Simulation summary

Q: What does r2SCAN meta-GGA give for the recoil ejection of HfF2 from the surface of rearranged form of bare monoclinic HfO2(001), then modified (O replaced by 2 F: 2.8 per nm²) (kick along the outward normal to the group HfF2 as a whole with ligands that it shared with its neighbours, which has 4 Hf-O and 2 F-Hf bonds to the surface and whose Hf lies 1.21 Å below the highest atom, 1.06 nm² cell at 0 K) (remark: not checked against measurements)?
A: The neutral HfF2 removal energy at frozen geometry is 17.69 eV.

Task: estimate the r2SCAN meta-GGA result for an O atom (neighbours Ga at 1.90 Å (which has 3 O), Ga at 1.93 Å (5 O), Zn at 2.12 Å (4 O), Ga at 2.14 Å (5 O); 3.04 Å from the defect) at an O vacancy holding one H (charge 0; as H on metal; the missing O was bonded to 2 Ga and 2 Zn; nearest metals Ga at 1.8 Å, Ga at 2.0 Å, Zn at 2.1 Å, Zn at 2.7 Å and Zn at 2.8 Å) in amorphous Ga-Zn oxide (Ga:Zn = 2:1) (remark: not checked against measurements; a learned potential made the glass; this form is never the stable one in HSE06).
Answer: A_iso(¹⁷O) -85.0 MHz, ¹⁷O hyperfine principal value (smallest in magnitude) -72.0 MHz, ¹⁷O hyperfine principal value (intermediate in magnitude) -72.0 MHz and ¹⁷O hyperfine principal value (largest in magnitude) -111 MHz

Q: What does r²SCAN on HSE06 geometries give for F on O's site next to N on O's site in monoclinic ZrO2 [P21/c] (charge -1, spin 1/2, on the O site with 4 Zr at a mean 2.21 Å and the O site with 3 Zr at a mean 2.09 Å, about C1 symmetry, nucleus: Zr with 7 O at 2.05 to 2.30 Å, 3.3 Å from the atom with the most spin) (remark: hardly checked against measurements for such a metal; the orbital term is left out, and may be large; the isotropic part lacks core polarization; in a test radical the isotropic part was over 25% off the all-electron value)?
A: The Zr-91 spin-dipolar hyperfine constant A_dip (A∥ = A_iso + 2A_dip) is -1.72 MHz.

Task: estimate the r²SCAN on r²SCAN+rVV10 geometries result for an isolated slab with 6 metal-atom layers built from bulk P21/c Hf0.5Zr0.5O2 in the (001) orientation (Hf and Zr in alternate planes, 2×1 cell, bare, doped with 1 Ge for Hf per 53 Å² cell, dopants in the middle layers) (remark: not checked against measurements; its sign can depend on which middle layer the dopants took).
Answer: change in the vacuum-level step ΔE_vac due to doping (high-E_vac minus low-E_vac surface, labeled before doping) 0.18 eV

Task: estimate the r2SCAN meta-GGA result for a Ga atom (bonded to 5 O; to 4 O without the defect; 3.14 Å from the defect) at an O vacancy with one H 3.1 Å away (charge -1; as H on metal; the missing O was bonded to 2 Ga and 1 Zn; the metals nearest to the vacant site are In at 1.8 Å, Zn at 2.1 Å, Ga at 2.7 Å, In at 3.0 Å and Ga at 3.1 Å) in a-InGaZnO (In:Ga:Zn = 1:1:2) (remark: not checked against measurements; a learned potential made the glass; it may ionize in a larger cell; metals trap two of the electrons, and in HSE06 such forms are almost never as stable as charge +1; without the cell's charged background, about 0.2 eV higher per unit of positive charge; with the core hole its sign may differ).
Answer: initial-state Ga 1s core-level shift (CLS) from the mean Ga binding energy in the defect-free film -0.32 eV and initial-state gallium 1s core-electron binding energy minus that of the same atom without the defect -0.61 eV

Q: What does RPBE//rev-vdW-DF2 give for the reaction Al(N(CH3)2)2(CH3O)* → Al(N(CH3)2)(CH3O)* + N(CH3)2* on Al-terminated D023-ZrAl3(110)?
A: The activation energy from the adsorbed reactant is 0.64 eV and the transition-state energy relative to the gas-phase reactant is -1.13 eV.

Task: estimate the DFT (PBEsol) result for the band of the C-H stretch of CH3 bonded to C (the higher in wavenumber of 2 such; one mode per cell) at the reacting site after the step AlMe2(OiPr) → AlMe(OiPr)* + Me* on clean Ru(0001) surface (in-plane cell area of 1.0 nm²) (remark: not checked against measurements; the product may have lower forms).
Answer: IIR per cell (E ⊥ surface) 8.0 km/mol

Task: estimate the r2SCAN meta-GGA result for MgZnO2 (Pmc2₁) with 12.5% Ge substitution for Zn (2.6×10²¹ cm⁻³) (ordered (non-random) alloy, ordered array of neutral dopants, undoped-host r2SCAN cell, site point group Cs, SOC off) (remark: not checked against measurements; the host is distorted throughout the cell; another form is close in energy, and other methods may prefer it).
Answer: v_doped/v_undoped (conduction band velocity, supercell folding corrected, at the filling level for one electron per dopant) 0.80, unfolded conduction band (CB) weight at the Fermi level for an electron density equal to the dopant density 78 %, Ge character of the CB (at EF for 1 e⁻ per dopant) 7.1 % and projected weight of the undoped conduction band on the atom to be replaced, at the level one electron per dopant would reach 3.9 %

Q: What does HSE06 hybrid DFT give for N on As's site with added H near the interface of Al2O3 on As-terminated In0.5Ga0.5As(001) (3.8 Å into the In0.5Ga0.5As from interface 1, the upper As-terminated (001) face of In0.5Ga0.5As against Al2O3) (remark: one site in one model; not checked against measurements)?
A: The Eb,H (positive if bound) w.r.t. interstitial H 9.1 Å into In0.5Ga0.5As at EF = EV(In0.5Ga0.5As) is 1.63 eV, the binding energy of H (positive for bound) referenced to the H interstitial 9.1 Å deep in In0.5Ga0.5As, EF at midgap of In0.5Ga0.5As is 1.63 eV and the ΔEb (positive if bound) with respect to H_i 9.1 Å deep in the In0.5Ga0.5As, EF = E_CBM(In0.5Ga0.5As) is 1.63 eV.

Task: estimate the LDA on r²SCAN+rVV10 geometries result for WZ Zn0.67Mg0.33O(0001) between Zr-terminated ZrB2(0001) plates with no voltage across them (8 cation layers, chemically ordered alloy with zigzag chains of the minority cation, AlB2-structured ZrB2 strained to fit the film, single ferroelectric domain) (remark: the same calculation in r2SCAN+rVV10 missed its lab check; an interface reacted; sensitive to the k-mesh; carriers spilled into the film in r2SCAN+rVV10, so barriers and fields reflect a pinned band edge, not the interface; includes any change in the interface's bonding).
Answer: n-type SBH difference between polarization states (away from minus toward the electrode) -0.71 eV

Task: estimate the r2SCAN meta-GGA result for the recoil ejection of H2S from the surface of zinc-blende ZnS(110), with one H2S for each top Zn, a third of them split into SH and H (COM kick to H2S along the outward normal, 1 S-Zn bond to slab, group's S at depth 0.76 Å from topmost atom, A_cell = 1.22 nm², T = 0 K) (remark: not checked against measurements).
Answer: neutral H2S removal energy at frozen geometry 0.94 eV

Task: estimate the HSE06 ΔSCF on r²SCAN geometries result for the aluminum-vacancy pair (Al_La–V_O) in hexagonal La2O3 [P-3m1, trigonal] (charge 0, on the O site with 4 La at 2.37 to 2.45 Å, atom: O with 1 Al at 1.84 Å and 3 La at 2.49 to 2.57 Å, 1.8 Å from the defect) (remark: such values missed their lab check).
Answer: O 1s XPS chemical shift vs. the equivalent site in the defect-free crystal 0.15 eV and O 1s binding energy minus its site-averaged value in the defect-free lattice 0.28 eV

Task: estimate the r²SCAN ΔSCF on HSE06 geometries result for a Hf atom (bonded to 7 O at 2.00 to 2.30 Å; 3.0 Å from the defect's centre; 1.1 Å into the orthorhombic HfO2 from the interface) at interstitial H (charge +1; 1.4 Å into the amorphous SiO2 from the interface) in a stack of (100)-oriented orthorhombic HfO2 on amorphous SiO2 (remark: atoms' shifts narrowly missed their lab check; one small model of the interface; the frozen core made Hf's shifts 21% too large in test molecules).
Answer: Hf 4f core-level shift from the average line within undefected orthorhombic-phase HfO2 0.70 eV

Q: What does r2SCAN meta-GGA give for Cl migration by the interstitial mechanism in W2C [P-31m] (at the highest saddle for diffusion within the (001) plane, Cl next to 6 W and 5 C)?
A: The QTAIM atomic charge q(Cl) is -0.90 e and the QTAIM atomic basin volume of Cl is 12.8 Å³.

Task: estimate the r2SCAN meta-GGA result for a regular O atom near the interface of SiO2 on the polar faces of 4H-SiC (0.9 Å into the amorphous SiO2 from interface 1, the Si face, (0001), of 4H-SiC against SiO2, total charge +1, reaction: H in a bond of the channel → H on the interface's O) (remark: one path at one site in one model; the reactants have a lower arrangement; not checked against measurements).
Answer: forward reaction barrier 0.48 eV and ΔE_rxn -0.63 eV

Q: What does r²SCAN+rVV10 give for the band of the Al-O stretch of OH bonded to Al (one mode per cell) at the reacting site after the step Al-O-H* + HfCl4 → Al-O-HfCl3* + HCl (earlier: AlMe3 monomer binds at O-H and loses Me as CH4, then H2O replaces the grafted group's Me with OH, releasing CH4 (twice)) on hydroxylated (101) face of α-cristobalite SiO2 with 4.9 OH nm⁻² present as single silanols (in-plane cell area of 1.6 nm²) (remark: the product may have lower forms)?
A: The average length of the bonds undergoing the stretching vibration is 1.719 Å and the k∥ (Cartesian, interatomic, along the bond) is 20.8 eV/Å².